{"compound": "(010)-oriented β-UCdO4 surface", "system": "3.5 Å thick", "method": "HSE", "surface energy σ [J m-2]": 0.4}